Computed values

## Ga1 N1, Pb dopant on a Ga site, charge -1
DFT (r2SCAN) results
remark: such values missed their lab check, which had only other elements
Ga 2p core-electron binding energy shift ΔCEBE referenced to defect-free bulk (initial-state model, mean of 8 atoms at a distance of 3.2 Å from the defect centre): -0.41 eV
Ga 2p core-electron binding energy shift ΔCEBE referenced to defect-free bulk (initial-state model, mean of 3 atoms at a distance of 3.3 Å from the defect centre): -0.43 eV